First-principles data

- Sr2Pt3 in Immm: r2SCAN Pt 5d PDOS per atom integrated over occupied states 9.3, occupied Pt 5d band center relative to the Fermi level -3.01 eV
- Cu2CdGeTe3Se in #8: r2SCAN+rVV10 Ge 4p PDOS per atom integrated over occupied states 2.4, Te 5s PDOS per atom integrated over occupied states 1.8, centre of gravity of the occupied Te 5s states with respect to the top of the valence band -11.78 eV, Te 5p PDOS per atom integrated over occupied states 4.6, centre of gravity of the occupied Te 5p states with respect to the top of the valence band -3.28 eV, Se 4p PDOS per atom integrated over occupied states 4.7